DFT results

crystal; system; theory; remark; log10 of the uptake rate ratio of Ru(0001) to SiO₂ at 150 °C; log10 of the uptake rate ratio of Ru(0001) to SiO₂ at 250 °C; log10 of the uptake rate ratio of Ru(0001) to SiO₂ at 350 °C
pair of bare Ru(0001) and, as its reference, amorphous SiO₂ with 4.1 OH/nm²; initial uptake of triisobutylaluminium with no inhibitor, precursor at 10 Pa; transition-state theory on optB88-vdW//r²SCAN+rVV10 (no better than guessing on published processes); "r2SCAN+rVV10 missed its lab check on sticking probabilities; first steps on ideal surfaces, not a film's selectivity; one patch of a glass that a learned potential made; the slab has a lower form; this approach missed its lab check on selectivity; uptake on Ru(0001) may be too high"; 0.0; 0.0; 0.0